{"formula": "alpha-MnAs", "sg": "P63/mmc", "xc": "r²SCAN", "net magnetization [μ_B/atom]": 1.7, "expt.": "saturation moment per atom = 1.7 μB (NiAs type, 0 K)"}
{"formula": "S7 Se1 V1 W3", "sg": "P3m1, trigonal", "xc": "optB88-vdW", "net magnetization [μ_B/atom]": 0.1}